Computed values

Compound	System	Method	Remark	Quadrupole coupling eQVzz/h of ⁷⁵As [MHz]
gallium(III) arsenide	antisite gallium on the arsenic sublattice next to antisite arsenic on the gallium sublattice, charge -1, spin 1/2, about C3v symmetry, nucleus: As with 4 Ga at 2.45 to 2.46 Å, 3.93 Å from the atom with the most spin, mean of 6 alike	PBEsol on HSE06 geometries	this charge is never the stable one; rough, as it's sensitive to the k-mesh	6.65